Task: estimate the LAK result for NbCuF6 (space group Fm-3m).
Answer: calculated Eg (direct) 0.647 eV

Q: What does DFT-PBEsol give for AsSAt (space group P21/m)?
A: The incompressibility is 16 GPa.

Q: What does vdW-DF-cx give for Al5N3PAs (space group Imm2)?
A: The calculated band gap is 0.00 eV.

Task: estimate the DFT-PBEsol result for Al2GaB2Sb5 (space group R3m).
Answer: V/N 24.3 Å³/atom